DFT results

compound	symmetry	theory	remark	energy of formation [eV per atom]
PdPt2Sb2	R-3m	LDA	doubtful: it includes the strain energy of another functional's geometry	-0.38